(2×1)-reconstructed Si₀.₅Ge₀.₅(100) surface with one H bonded to each dimer atom and 4.9 HCl per nm² added afterward, recoil ejection of GeH2 from the surface, kick along the outward normal to the group GeH2 as a whole, which has 1 Ge-Si and 1 Ge-Ge bonds to the surface and whose Ge lies 3.36 Å below the highest atom, 1.22 nm² cell at 0 K, one trajectory after a recoil of 5.831 eV by r2SCAN molecular dynamics -> E_kin,⊥(GeH₂) at t = 13.99 fs 4.97 eV, E_kin,⊥(GeH₂) at t = 29.39 fs 3.35 eV, E_kin,⊥(GeH₂) at t = 49.19 fs 1.72 eV, E_kin,⊥(GeH₂) at t = 77.79 fs 0.69 eV, E_kin,⊥(GeH₂) at t = 123.2 fs 0.36 eV, E_kin,⊥(GeH₂) at t = 180.55 fs 0.27 eV